DFT results

* PtNbS$_2$Se$_2$ (Pm), at p = 1 GPa: GFN1-xTB (tight binding) (remark: doubtful: it relaxed to a cell whose proportions differ from the given one's by over 8%) density of electronic states g(E) within roughly 0.2 eV on either side of the Fermi level 0.632 states/eV per atom